DFT-PBEsol predicts that NaTlF₂(112̄0) surface (R3̄m, #166) (5.2 Å film) has a computed direct gap E_g,dir of 2.474 eV.